Simulation summary

- a-InGaZnO₄ at a low density of 5.53 g/cm³, Zn atom (bonded to 4 O at 1.96 to 2.06 Å), melt-quench model no. 2, without defects: r2SCAN with semicore states (remark: such values missed their lab check; a learned potential made the glass; the sign means little, as η is near 1) QCC C_Q for Zn-67 -11.8 MHz